compound; case; functional; interatomic distance from rhodium to the carbon atom of the leaving ligand in the reactant [Å]; total Mayer-Wiberg bond order to the leaving ligand; relaxed force constant (1/compliance constant) of the scissile bond [N/m]; Σq_Bader over the atoms of the leaving ligand, reactant state [e]; D_e (frozen fragment geometries) [kJ mol⁻¹]
gas-phase reaction Rh(Me-amd)(CO)2 → Rh(Me-amd)(CO) + CO; Me-amd: N,N'-dimethylacetamidinato; PBE0-D3(BJ); 1.846; 1.02; 327; -0.12; 243